DFT results

* double perovskite strontium copper tellurate, start: r²SCAN: DFT (r²SCAN) r²SCAN bandgap before the G₀W₀ correction 1.12 eV
* NiGeO3 [R-3], start: r²SCAN: DFT (r²SCAN) r²SCAN bandgap before the G₀W₀ correction 2.89 eV
* O'3-NaNiO2 [C2/m], start: r²SCAN: DFT (r²SCAN) r²SCAN bandgap before the G₀W₀ correction 0.49 eV
* NiSnF4 [P-1], start: r²SCAN: DFT (r²SCAN) r²SCAN bandgap before the G₀W₀ correction 2.82 eV
* AgCrO4 [P-1], start: r²SCAN: DFT (r²SCAN) r²SCAN bandgap before the G₀W₀ correction 0.61 eV
* rhombohedral bismuth ferrite [R3c], start: r²SCAN: DFT (r²SCAN) r²SCAN bandgap before the G₀W₀ correction 1.88 eV
* MgVO3 [Cmcm], start: r²SCAN: DFT (r²SCAN) r²SCAN bandgap before the G₀W₀ correction 1.94 eV
* hexagonal FeInO3, start: r²SCAN: DFT (r²SCAN) r²SCAN bandgap before the G₀W₀ correction 1.32 eV
* CuV2O6 (copper metavanadate) [P-1], start: r²SCAN: DFT (r²SCAN) r²SCAN bandgap before the G₀W₀ correction 1.36 eV
* MgCo2Mn2O8 [Imm2], start: r²SCAN: DFT (r²SCAN) r²SCAN bandgap before the G₀W₀ correction 1.38 eV
* ZnMnFe4O8 [F-43m], start: r²SCAN: DFT (r²SCAN) r²SCAN bandgap before the G₀W₀ correction 0.49 eV
* CrTiTaO6 [P4_2nm], start: r²SCAN: DFT (r²SCAN) r²SCAN bandgap before the G₀W₀ correction 1.81 eV
* α-vanadyl sulfate [P4/n], start: r²SCAN: DFT (r²SCAN) r²SCAN bandgap before the G₀W₀ correction 1.35 eV
* MgMo2O4 [Fd-3m], start: r²SCAN: DFT (r²SCAN) r²SCAN bandgap before the G₀W₀ correction 1.52 eV
* Sr2NiWO6 [I4/m], start: r²SCAN: DFT (r²SCAN) r²SCAN bandgap before the G₀W₀ correction 2.75 eV